Simulation summary

We ran DFT (PBEsol) on orthorhombic AsGa₂In₂PSb₂ [Amm2] and found that its mean atomic volume is 27.6 Å^3/atom.